DFT results

YAuGa5 (P4/mmm, No. 123) | r²SCAN | mean atoms-in-molecules (AIM) basin volume for Y: 15.2 Å3 | mean atoms-in-molecules (AIM) basin volume for Au: 23.6 Å3 | mean atoms-in-molecules (AIM) basin volume for Ga: 19.2 Å3
Sc3Nb (I4/mmm, No. 139) | r²SCAN | mean atoms-in-molecules (AIM) basin volume for Sc: 14.7 Å3 | mean atoms-in-molecules (AIM) basin volume for Nb: 44.5 Å3